Compound & Symmetry & Case & Method & Remark & Result & experimental value \\
\hline
polar Pca2₁ ZrO2 containing Be on 3.12% of cation sites together with compensating O-site vacancies on 1.56% of O sites & - & (001) film at +2% biaxial strain, one quasi-random Zr31BeO63 cell, single domain, axis 1 the long one and 3 along the polarization as counted from fluorite & r2SCAN & not checked against measurements & piezoelectric constant e33 -2.44 C/m²; piezoelectric constant e31 -3.44 C/m²; piezoelectric constant e32 -2.37 C/m²; piezoelectric constant e15 -0.36 C/m²; piezoelectric constant e24 0.50 C/m² & - \\
OSG network (SiCOH) of composition Si32C16O48H32 whose bridging units are 25% CH2 & - & one H2 molecule, at one cell's bottleneck, in a ring of 8 Si, 2 C and 6 O atoms, centred 1.54 Å from the nearest atom of the undisturbed glass, closest contact H to H 2.17 Å & r²SCAN+rVV10 & the glass is a bond-switching model; the top is approximate, as no saddle converged & length of the hop over the barrier 8.3 Å; largest net move of an atom of the glass in the hop over the barrier 0.0 Å; barrier of that single hop from its shallower side (at coarser settings) 0.33 eV; barrier of that single hop from its deeper side (at coarser settings) 0.36 eV & - \\
amorphous InGaZnO4 of low density (5.24 g/cm³) & - & O atom (neighbours Ga at 1.84 Å (which has 4 O), Zn at 1.86 Å (3 O), In at 2.17 Å (4 O); 2.33 Å from the defect) at an O vacancy (charge +1; the missing O was bonded to 1 In and 3 Zn; nearest metals In at 1.9 Å, Zn at 2.3 Å, Zn at 2.3 Å, Zn at 2.5 Å and Ga at 3.8 Å) & LAK on r²SCAN geometries & not checked against measurements; a learned potential made the glass; this form is never the stable one in HSE06 & isotropic ¹⁷O hyperfine coupling -82.0 MHz; principal ¹⁷O hyperfine value (smallest in size) -73.0 MHz; principal ¹⁷O hyperfine value (middle in size) -73.0 MHz; principal ¹⁷O hyperfine value (largest in size) -101 MHz & - \\
lanthanum-doped wurtzite GaN (8.33% of cation sites) & - & (0001) film at -2% biaxial strain, one quasi-random Ga44La4N48 cell & r²SCAN+rVV10 & - & density 6.371 g/cm³; effective polar phonon frequency (perpendicular to c) 522 cm-1; effective polar phonon frequency (along c) 495 cm-1 & - \\
an isolated pair of neutral Cl and Cu atoms & - & lowest electronic state found, head-on collision, by centre-of-mass energy & scalar-relativistic Hartree-Fock & not checked against measurements & distance of closest approach (at 1000 eV) 0.4912 Å; distance of closest approach (at 3000 eV) 0.3276 Å & - \\
the gas-phase dissociation W(NMe2) → W + NMe2 & - & - & r²SCAN-D4//ωB97X-D3(BJ) & not checked against measurements; includes a large, rough spin-orbit shift; a ground state's spin is unsure & bond dissociation energy at 0 K 3.01 eV & - \\
Mg2Ir5BeB2 & P4/mbm, tetragonal & r2SCAN structure & PBEsol + Boltzmann transport with a constant mean free path & not checked against measurements & transverse orbital magnetoresistance Δρ/ρ (averaged over three axes, with field times mean free path at 100 T nm) 5.2 %; transverse orbital magnetoresistance Δρ/ρ (averaged over three axes, with field times mean free path at 1000 T nm) 100 %; longitudinal orbital magnetoresistance Δρ/ρ (averaged over three axes, with field times mean free path at 100 T nm) 4.3 %; longitudinal orbital magnetoresistance Δρ/ρ (averaged over three axes, with field times mean free path at 1000 T nm) 60 % & - \\
gaseous Al(O2CH)2⁻ & - & rearranged, anion of: bis(formato)aluminium & ωB97M-V//ωB97X-D3(BJ) & - & ground-state spin multiplicity 1 & - \\
SiO2 & P3_121, trigonal & α-quartz structure, in uniaxial strain normal to (0001), lateral lattice held & r2SCAN & - & longitudinal modulus (at small strain) 107 GPa & - \\
α-Ga2O3 & R-3c, rhombohedral & point defect Ti_Ga, charge +1, no free-carrier scattering, 1e20 defects/cm³, averaged over directions & PBEsol (partly with r²SCAN force constants) + T-matrix and Boltzmann transport & the same calculation in r2SCAN missed its lab check on dopants that give free carriers; the defect's scattering is probably a little low & reduction of the lattice thermal conductivity at 300 K 3.4 %; added thermal resistivity at 300 K 2.3 m K/kW & - \\
amorphous oxide with a metal composition of In:Ga:Zn = 1:1:2 & - & O atom (bonded to 1 In and 2 Zn; 3.52 Å from the defect) at interstitial H (charge -1; as a hydroxyl; nearest metals Zn at 2.3 Å, Zn at 2.5 Å, Zn at 2.6 Å, In at 2.9 Å and Zn at 2.9 Å) & r2SCAN & not checked against measurements; a learned potential made the glass; it may ionize in a larger cell; metals trap two of the electrons, and in HSE06 such forms are almost never as stable as charge +1; includes a lasting rearrangement of the glass; without the cell's charged background, about 0.2 eV higher per unit of positive charge; with the core hole its sign may differ & initial-state O 1s binding-energy shift (relative to its element's mean in the defect-free film) -0.32 eV; initial-state O 1s binding-energy shift (relative to the same atom without the defect) 0.32 eV & - \\
process e⁻ + Co(SiCl3)(CO) → Co(CO)⁻ + SiCl3 (DEA, gas phase) & - & - & r²SCAN-D4//ωB97X-D3(BJ) & not checked against measurements & thermochemical threshold energy at 0 K 1.75 eV & - \\
O2 as a molecular interstitial in an amorphous oxide with cation composition Ga:Zn = 5:1 & - & at a site beside a void where it rests at charge 0 as a triplet O2 molecule, with O bonded to no metal, and O bonded to no metal & DD-PBE0 & a learned potential made the glass; not checked against measurements, and a related check on crystals missed; one site in one model & transition level below conduction band (0/-2) 1.47 eV; transition level below conduction band (0/-1) 1.52 eV; transition level below conduction band (-1/-2) 1.43 eV & - \\
octafluorocyclobutane adsorbed on hydroxylated α-Al2O3(0001), with 15.3 bridging OH per nm² & - & coverage 0.73 per nm², intact & HSE06-D3//r²SCAN+rVV10 & not checked against measurements & adsorption energy (negative if bound) -0.36 eV & - \\
an isolated pair of neutral Mn and Pt atoms & - & lowest electronic state found & scalar-relativistic r²SCAN & - & highest occupied orbital energy (0.3 Å apart) -5.61 eV; highest occupied orbital energy (0.35 Å apart) -6.04 eV; highest occupied orbital energy (0.4 Å apart) -4.39 eV; highest occupied orbital energy (0.45 Å apart) -4.37 eV; highest occupied orbital energy (0.5 Å apart) -4.16 eV; highest occupied orbital energy (0.6 Å apart) -4.34 eV & - \\
coherent epitaxial Rh film on Fe(110) & - & - & RPBE & the same calculation in r2SCAN+rVV10 missed its lab check on wetting & energy per atom to add monolayer 1 from the unstrained bulk metal (negative if it wets) 0.06 eV; energy per atom to add monolayer 2 from the unstrained bulk metal 0.57 eV; energy per atom to add monolayer 3 from the unstrained bulk metal 0.46 eV; change in surface energy from the first monolayer, against the bulk metal 0.16 J/m²; binding energy per atom of the first monolayer against free atoms (positive if bound) 4.93 eV & - \\
gas-phase DEA pathway from Si3Cl8 to the fragment anion SiCl3⁻ and its neutral counterpart Si(SiCl3)Cl2 & - & parent molecule: octachlorotrisilane & B2GP-PLYP-D3(BJ)//ωB97X-D3(BJ) & not checked against measurements & thermochemical threshold energy at 0 K 0.37 eV & - \\
thermal ALD of Al3Ti on Al-terminated Al3Ti(110) from TiCpCl3, then Al(CH3)3 & - & doses: 10 Pa for 2 s then 100 Pa for 10 s, with 5 s purges & a mean-field microkinetic model on RPBE//rev-vdW-DF2 (worse than guessing on published processes) & this model missed its lab check; the model has no sink for the precursor's carbon, so any that stays limits growth; saturation is unsure, as dense layers rebuild the surface; no growth of Al3Ti, with solid C favoured; that may be false, as this functional puts deposition too far uphill; the co-reactant alone keeps depositing its own metal; not yet steady & net Al growth per cycle (300 °C) 0.45 atoms/nm²; net Ti growth per cycle (300 °C) 0.00 atoms/nm² & - \\
Pd3In & Pm-3m & (111) top surface, current along [10-1], single crystal with fully diffuse surfaces & r²SCAN + a Boltzmann size-effect model & not checked against measurements; its bulk resistivity comes from a calculation that missed its lab check & thin-film resistivity at 295 K (5 nm thick) 20.1 μΩ cm; thin-film resistivity at 295 K (10 nm thick) 15.3 μΩ cm; thin-film resistivity at 295 K (20 nm thick) 12.7 μΩ cm & - \\
the gas-phase dissociation MoCl3I → MoCl2I + Cl & - & - & B2GP-PLYP-D3(BJ)//ωB97X-D3(BJ) & not checked against measurements & bond dissociation energy at 0 K 3.58 eV & - \\
an isolated pair of neutral O and Ni atoms & - & lowest electronic state found, head-on collision, by centre-of-mass energy & scalar-relativistic ωB97M-V & not checked against measurements & distance of closest approach (at 1000 eV) 0.3828 Å; distance of closest approach (at 3000 eV) 0.2392 Å & - \\
HCHO(a) → HCO(a) + H(a) on the Ru(0001) facet & - & - & harmonic transition-state theory on optB88-vdW//rev-vdW-DF2 & the same calculation in rev-vdW-DF2 missed its lab check on barriers & log10 of the forward rate constant in s⁻¹ (200 °C) 12.5; log10 of the forward rate constant in s⁻¹ (300 °C) 12.7; log10 of the forward rate constant in s⁻¹ (400 °C) 12.8; log10 of the backward rate constant in s⁻¹ (300 °C, per site at unit coverages) 8.5; log10 of the reaction probability per collision from the gas (300 °C) 0.0 & - \\
PtSi & Pnma & (001) surface, outer planes as cut: Si/Pt/Pt/Si at depths of 0.0/0.7/1.3/2.0 Å, axes: 5.7 × 3.6 × 6.0 Å & optB88-vdW//rev-vdW-DF2 & not checked against measurements & work function 4.95 eV & PtSi (Pnma): work function = 4.97 eV \\
hydroxyl-terminated MgO(111) with 13.1 bridging OH groups per square nanometer & - & C atom (in C3H9Si; bonded to 3 H and Si; one of 3 alike) of the adsorbed product of the step O-H* + SiMe3(NMe2) → O-SiMe3* + HNMe2, coverage 1.09 per nm² & r²SCAN on r²SCAN+rVV10 geometries & the product may have lower forms & Bader charge of C (ground state) -0.70 e; Bader charge of C (with the core hole, counting its charge) -1.38 e; adsorbate's gain of Bader electrons with the core hole (which overstates the charge transfer) 0.11 & - \\